DFT results

Calculations on the reaction Ru(cymene)(chd)* + O* → Ru(cyclo[C(CH(CH2)(CH3))CHCHC(CH3)CHCH])(chd)* + OH* on Ru(10-15) precovered with 5.9 O per nm² (1.69 nm² cell, chd: 1,3-cyclohexadiene, cymene: p-cymene) with r2SCAN+rVV10//rev-vdW-DF2 (remark: the same calculation in rev-vdW-DF2 missed its lab check on clean surfaces' barriers; the layer rearranges into a higher form than its reference, and a lower one may exist; an adsorbed state may be short-lived; it may split as it lands; the search may have missed a lower arrangement of the layer) yield a transition-state energy relative to the separately adsorbed reactants of 1.08 eV. With r2SCAN+rVV10, we obtain for tetragonal PbTiO3:F (F_O at a head-to-tail 90° DW, wall plane (101)) (charge +1, defect at (0.5, 0.5, 0) of the non-polar parent's cell, one defect per 89 Å² of wall) (remark: not checked against measurements; the periodic cell distorts the wall's potential step; uncorrected for its images' field, which can attract the wall) a defect–wall interaction energy, with attraction counted as positive of 0.224 eV and an absolute difference in defect energy between the two domains of 0.012 eV.